{"compound": "triclinic indium bismuth selenide In4Bi2Se9", "space_group": "P-1, triclinic", "method": "r2SCAN+D3(BJ)", "me* [m0]": 0.43}
{"compound": "monoclinic Te2SeSO8", "space_group": "Cm, monoclinic", "system": "-1.6% [100] uniaxial strain", "method": "GLLB-SC", "calculated minimum direct energy gap [eV]": 5.120}
{"compound": "RePd5", "space_group": "Cmmm", "method": "DFT (PBEsol)", "remark": "without LO-TO splitting", "highest optical phonon frequency at Γ [cm^-1]": 232}
{"compound": "tetragonal ordered Mg0.2Cd0.4Zn0.4O", "space_group": "I-4m2, tetragonal", "system": "biaxially strained by +0.8% in the (001) plane", "method": "DFT (PBEsol)", "photon energy at which the absorption coefficient reaches 10 μm⁻¹ [eV]": 2.124, "reflectance R at λ = 589 nm [%]": 14.44, "refractive index at a wavelength of 589 nm": 2.094, "Im(ñ) at 589 nm": 0.466, "refractive index at a wavelength of 193 nm": 1.998, "Im(ñ) at 193 nm": 0.633}